DFT results

[EAM (force field)] CoCu6 (space group C2/m) (remark: without LO-TO splitting): highest optical phonon frequency at Γ = 282 cm⁻¹